First-principles data

At the r²SCAN+rVV10 level, In2Sn2O5 [P-3m1] shows a magnetic moment of 0.00 μB/atom.
According to r²SCAN+U, orthorhombic Li₈Mn₃Si₄O₁₅ [Cmc2₁] has a magnetic moment of 0.00 μB/atom.
At the r²SCAN level, cubic Ag₁₂Au₁₇ [I4̄3m] shows a magnetic moment of 0.00 μB/atom.
At the r²SCAN level, orthorhombic LuCr₄Si₂ [Pnnm] shows a magnetic moment of 0.00 μB/atom.
At the r²SCAN level, triclinic Sc₄Si₃ [P1] (remark: the magnetic order is undecided) shows a magnetic moment of 0.00 μB/atom.
At the r²SCAN+rVV10 level, monoclinic MgMnFeS₃ [Cc] shows a magnetic moment of 0.17 μB/atom.
At the r²SCAN+rVV10 level, monoclinic BiIn₃Te₆ [P2₁/c] shows a magnetic moment of 0.00 μB/atom.
At the r²SCAN level, orthorhombic Mg₃FeRu₃Sb₂TeO₂₀ [Cmm2] (remark: the magnetic order is undecided) shows a magnetic moment of 0.11 μB/atom.
At the r²SCAN+rVV10 level, monoclinic BiAlO₃ [Cm] shows a magnetic moment of 0.00 μB/atom.
According to r²SCAN+rVV10, trigonal Cd₃TeO₅ [P3₁21] has a magnetic moment of 0.00 μB/atom.
According to HSE06, tetragonal CuBO₂ [I4̄2d] has a magnetic moment of 0.00 μB/atom.
At the r²SCAN level, Mn8B [Fm-3m] shows a magnetic moment of 1.03 μB/atom.